Computed values

the gas-phase dissociation CHClBr → CHBr + Cl; r2SCAN-D4//ωB97X-D3(BJ) (remark: not checked against measurements; a ground state's spin is unsure); bond dissociation energy at 0 K: 3.80 eV